Calculated properties

Ga4GeSb2Te (space group I-42m), Al substituting for Ga, 1 in 16 by HSEsol → theoretical maximum gap around the Fermi energy 0.829 eV, theoretical occupied-unoccupied gap 0.829 eV
SrBa₂B₂O₆ (space group C2/m), neutral Vac(Ba), 33-atom simulation cell by RS-DDH → theoretical maximum gap around the Fermi energy 5.073 eV, theoretical occupied-unoccupied gap 0.800 eV, total magnetization of the cell 2 Bohr magnetons, largest local spin magnetic moment μ_spin 0.302 Bohr magnetons